Computed values

With Boltzmann equation in r2SCAN+rVV10, with Zn's mass set to 200.6, we obtain for Mg2ZnTe3 (space group Cc) (temperature: 300, mass of: Zn, mass: 200.6) a share of the heat-carrying phonons' scattering that is by four-phonon collisions at 300 K by the Boltzmann equation in r2SCAN, with one element's mass changed of 12.5 %, a free path beyond which half of the heat is carried at 300 K by the Boltzmann equation in r2SCAN, with one element's mass changed of 153.2 nm, a lattice thermal conductivity along a at 300 K by the Boltzmann equation in r2SCAN, with one element's mass changed of 4.49 W/(m K), a lattice thermal conductivity along b at 300 K by the Boltzmann equation in r2SCAN, with one element's mass changed of 3.77 W/(m K) and a lattice thermal conductivity along c at 300 K by the Boltzmann equation in r2SCAN, with one element's mass changed of 4.45 W/(m K).